DFT results

hybrid DFT (HSE06) predicts that Ti6W3Co2Ni [Cmmm, #65] (remark: doubtful: the cells may be in different spin or electronic states, so their differences needn't come from the stated change) has a bulk modulus of 192 GPa.
rVV10 gives BaSbSe2F [P21/c, #14] a bulk modulus of 27 GPa.
PET-OMat-S (machine-learned potential) gives Mo3Cr [P4/mmm, #123] a bulk modulus of 238 GPa.
hybrid DFT (HSE06) gives Sr3CaRh2Ag2N2 [Fmmm] a bulk modulus of 68 GPa.